When the aqueous cleavage of the Si-F bond of Si(OSiH3)3-F (a cluster model of fluorinated SiO2) by water (helped by F⁻) (3 further explicit waters, etchant at 1 mol/L, associative path) is calculated with ωB97M-V/C-PCM//B3LYP-D4 (remark: this method missed its lab check), the ΔG(separated reactants → reactant complex) at 25 °C is 28.5 kJ/mol, the ΔG of TS1 for Si-O bond formation at 25 °C with respect to the separate reactants is 50.9 kJ/mol, the G_rel of the 1st intermediate (adduct, T = 25 °C, referenced to separated reactants) is 34.7 kJ/mol, the G(TS2, 2 H transfers) − G(separated reactants) at 25 °C is 46.1 kJ/mol, the G_rel of intermediate 2 (adduct, 25 °C, reference: reactants at infinite separation) is 35.4 kJ/mol and the Gibbs energy ΔG of the Si–F bond-breaking transition state TS3 at 25 °C referenced to infinitely separated reactants is 54.4 kJ/mol.
When the Si–O bond-breaking step in the wet etching of SiO2 (modeled by the Si(OSiH3)(OH)2-OSiH3 cluster) by CH3COOH(aq) (3 further explicit waters, etchant at 1 mol/L, associative path) is calculated with ωB97M-V/C-PCM//B3LYP-D4 (remark: this method missed its lab check), the ΔG(separated reactants → reactant complex) at 25 °C is 17.6 kJ/mol, the ΔG of TS1 for Si-O bond formation at 25 °C with respect to the separate reactants is 86.9 kJ/mol, the G_rel of the 1st intermediate (adduct, T = 25 °C, referenced to separated reactants) is 81.0 kJ/mol, the G_rel of intermediate 2 (adduct, 25 °C, reference: reactants at infinite separation) is 73.6 kJ/mol, the Gibbs energy ΔG of the Si–O bond-breaking transition state TS3 at 25 °C referenced to infinitely separated reactants is 77.7 kJ/mol and the free energy of the product complex with respect to the isolated reactants at 25 °C is 49.5 kJ/mol.
We ran ωB97M-V/SMD//B3LYP-D4 on the SiON wet-etch step in which HF2⁻ cleaves the Si-N bond of the model cluster Si(OSiH3)(NH2)2-NHSiH3 in water (3 further explicit waters, etchant at 1 mol/L, associative path) (remark: this method missed its lab check) and found that its ΔG(separated reactants → reactant complex) at 25 °C is 31.0 kJ/mol, its ΔG of TS1 for Si-F bond formation at 25 °C with respect to the separate reactants is 42.5 kJ/mol, its G_rel of the 1st intermediate (adduct, T = 25 °C, referenced to separated reactants) is -35.0 kJ/mol, its G_rel of intermediate 2 (adduct, 25 °C, reference: reactants at infinite separation) is 51.9 kJ/mol, its ΔG(INT3, adduct) vs. separated reactants at 25 °C is 7.6 kJ/mol and its ΔG(TS4) vs. separated reactants (Si–N cleavage, 25 °C) is 25.6 kJ/mol.
We ran LC-ωPBE-D3(BJ)/SMD//B3LYP-D4 on V-O bond breaking by HCl(aq) in V2O5 modeled as a VO(OH)2-OVO(OH)2 cluster (3 further explicit waters, etchant at 1 mol/L, its parts already together, a path on which the metal first binds the new group) (remark: this method missed its lab check; includes the metal's uptake of water; the metal may hold too few waters; forms with a further bridge, which can be much lower, were left out) and found that its ΔG(separated reactants → reactant complex) at 25 °C is 19.9 kJ/mol, its ΔG_TS1 referenced to the separate reactants (V–Cl bond making and H transfer, T = 25 °C) is 54.9 kJ/mol, its ΔG of the intermediate vs. separated reactants (bond intact, new ligand other than H2O on the metal, 25 °C) is 26.1 kJ/mol, its ΔG(isolated reactants → transition state 2) for cleavage of the V–O bond at 25 °C is 44.0 kJ/mol and its free energy of the product complex with respect to the isolated reactants at 25 °C is 22.7 kJ/mol.
When acid hydrolysis of the Ge–O bond in the GeO2 cluster model GeCl2(OH)-OGeH3 by aqueous H3O⁺ (3 further explicit waters, etchant at 1 mol/L, associative path) is calculated with ωB97M-V/C-PCM//B3LYP-D4 (remark: this method missed its lab check), the ΔG(separated reactants → reactant complex) at 25 °C is 37.3 kJ/mol, the ΔG of TS1 for Ge-O bond formation at 25 °C with respect to the separate reactants is 54.8 kJ/mol, the G_rel of the 1st intermediate (adduct, T = 25 °C, referenced to separated reactants) is 60.5 kJ/mol, the G_rel of intermediate 2 (adduct, 25 °C, reference: reactants at infinite separation) is 56.9 kJ/mol, the ΔG(INT3, adduct) vs. separated reactants at 25 °C is 53.5 kJ/mol and the ΔG(TS4) vs. separated reactants (Ge–O cleavage, 25 °C) is 63.8 kJ/mol.
When the aqueous cleavage of the Si-O bond of Si(OH)2F-OSi(OH)3 (a cluster model of SiO2) by water (helped by NH4⁺) (3 further explicit waters, etchant at 1 mol/L, associative path) is calculated with ωB97M-V/SMD//B3LYP-D4 (remark: this method missed its lab check), the ΔG(separated reactants → reactant complex) at 25 °C is 8.2 kJ/mol, the ΔG of TS1 for Si-O bond formation at 25 °C with respect to the separate reactants is 42.4 kJ/mol, the G_rel of the 1st intermediate (adduct, T = 25 °C, referenced to separated reactants) is 36.2 kJ/mol, the ΔG(separated reactants → TS2) at 25 °C (H transfer) is 60.5 kJ/mol, the G_rel of intermediate 2 (adduct, 25 °C, reference: reactants at infinite separation) is 53.8 kJ/mol and the Gibbs free energy of TS3 (H transfer) relative to the separated reactants at 25 °C is 60.0 kJ/mol.
We ran r2SCAN-D4/SMD//B3LYP-D4 on Si-N scission by HF (aqueous, H-rich nitride or polysilazane cluster model SiH3-NHSiH3) (3 further explicit waters, etchant at 1 mol/L, associative path) (remark: this method missed its lab check) and found that its ΔG(separated reactants → reactant complex) at 25 °C is 27.2 kJ/mol, its ΔG of TS1 for Si-F bond formation at 25 °C with respect to the separate reactants is 57.5 kJ/mol, its ΔG of the adduct intermediate with respect to the separate reactants at 25 °C is -15.2 kJ/mol, its ΔG(isolated reactants → transition state 2) for cleavage of the Si–N bond at 25 °C is -0.8 kJ/mol and its free energy of the product complex with respect to the isolated reactants at 25 °C is -13.6 kJ/mol.
When the aqueous cleavage of the Si-H bond of Si(OSiH3)3-H (a cluster model of silicon's native oxide) by HF (3 further explicit waters, etchant at 1 mol/L, associative path) is calculated with PBE0-D3(BJ)/SMD//B3LYP-D4 (remark: this method missed its lab check), the ΔG(separated reactants → reactant complex) at 25 °C is 37.6 kJ/mol, the ΔG_TS1 referenced to the separate reactants (Si–F bond making and H transfer, T = 25 °C) is 64.3 kJ/mol, the ΔG of the adduct intermediate with respect to the separate reactants at 25 °C is 56.5 kJ/mol, the G_TS2 − ΣG(isolated reactants) at 25 °C (cleavage of the Si–H bond accompanied by 2 H transfers) is 79.4 kJ/mol and the free energy of the product complex with respect to the isolated reactants at 25 °C is -54.7 kJ/mol.